LC-ωPBE-D3(BJ)/SMD//B3LYP-D4 predicts that Si-N bond scission by aqueous H₃PO₄ in Si(NH₂)₂(OH)-NHSiH₃ (a model cluster for Si3N4) (6 further explicit waters, etchant at 1 mol/L, associative path) (remark: this method missed its lab check) has a Gibbs energy of the third intermediate relative to the separated reactants (adduct, 25 °C) of -48.6 kJ/mol, a Gibbs energy of the fourth transition state relative to the separated reactants (H transfer, 25 °C) of -45.2 kJ/mol, a Gibbs energy of the fourth intermediate relative to the separated reactants (adduct, 25 °C) of -45.8 kJ/mol, a Gibbs energy of the fifth transition state relative to the separated reactants (2 H transfers, 25 °C) of -39.6 kJ/mol, a Gibbs energy of the fifth intermediate relative to the separated reactants (adduct, 25 °C) of -81.7 kJ/mol and a Gibbs energy of the sixth transition state relative to the separated reactants (Si-N breaks, 25 °C) of -54.3 kJ/mol.